Simulation summary

Task: estimate the r2SCAN result for NbZnF₆ (P1̄).
Answer: Zn 3d orbital occupancy per atom 9.9, DOS-weighted average of E − E_VBM over occupied Zn 3d states -6.78 eV, Nb 4d orbital occupancy per atom 2.5, DOS-weighted average of E − E_VBM over occupied Nb 4d states -5.65 eV, F 2p orbital occupancy per atom 5.6 and DOS-weighted average of E − E_VBM over occupied F 2p states -6.78 eV

Task: estimate the r2SCAN shifted to the HSE06 gap result for CaYCuS3 (P21/m).
Answer: long-wavelength refractive index 2.42, optical dielectric constant 5.86, RI at 589 nm 2.58, static electronic birefringence 0.080, 589 nm birefringence 0.118 and photon energy at which the direct absorption coefficient reaches 1 μm⁻¹ 2.42 eV

Task: estimate the r2SCAN result for BiGa₃Pd₄Sr₂ (P4̄m2).
Answer: colour parameter L* 86, a* (CIELAB colour) -1, CIELAB b* 15 and C*ab 15

Q: What does r2SCAN give for In(SeO3)F (P-1)?
A: The K0 is 48 GPa.

Task: estimate the HSE06 result for EuV2PoO8 (I-4m2) (remark: HSE06 closes the semilocal gap, though in our runs on magnetic salts it nearly always widened so narrow a gap, so its electrons may have settled in another state).
Answer: computed band gap 0.00 eV

Task: estimate the r2SCAN shifted to the HSE06 gap result for Pr5As2O10Cl (C2/m) (remark: 4f levels left out).
Answer: photon energy at which the direct absorption coefficient reaches 1 μm⁻¹ 4.55 eV, computed absorption onset relative to the band gap 0.12 eV, photon energy at which the direct absorption coefficient reaches 10 μm⁻¹ 5.00 eV, α_dir(589 nm) 0.00 per μm and ideal solar cell efficiency η (thickness L = 0.5 μm, direct absorption) 0.0 %

Task: estimate the r2SCAN result for Hf3SnC2 (P63/mmc).
Answer: colour parameter L* 76, a* (CIELAB colour) 2, CIELAB b* 3 and C*ab 3

Q: What does HSE06 give for MnFe2InC (C2/m)?
A: The computed band gap is 0.00 eV.

Task: estimate the r2SCAN result for VGaSe₃ (Pnma).
Answer: shortest Ga–Se distance 2.40 Å and shortest V–Se distance 2.56 Å

Task: estimate the r2SCAN+rVV10 shifted to the HSE06 gap result for TiBrCl₃ (Pmn2₁).
Answer: photon energy at which the direct absorption coefficient reaches 1 μm⁻¹ 4.16 eV, computed absorption onset relative to the band gap 0.10 eV, photon energy at which the direct absorption coefficient reaches 10 μm⁻¹ 4.23 eV, α_dir(589 nm) 0.00 per μm and ideal solar cell efficiency η (thickness L = 0.5 μm, direct absorption) 0.0 %

Q: What does r2SCAN+rVV10 give for TiSr₂K₄As₄ (Cc)?
A: The computed Eg^dir is 1.63 eV.

Task: estimate the r2SCAN+U+rVV10 result for C14H28CoN2O12 (P-1).
Answer: K/G 2.22, longitudinal wave speed cL 4.65 km/s, transverse speed of sound 2.47 km/s, average sound velocity 2.76 km/s, characteristic Debye temperature Θ 405 K and minimum lattice thermal conductivity κ_min 1.3 W/(m·K)